Computed values

DFT (r2SCAN) gives orthorhombic SnSi2O6 (space group C222, orthorhombic) ((001)-plane biaxial strain: +2.4%, cell clamped out of plane) an average electron effective mass of 0.61 m_e.
evGW@r²SCAN predicts that ilmenite CdSnO3 has a calculated band gap Eg of 3.04 eV. When it is measured, the band gap is 3.07 eV (ilmenite).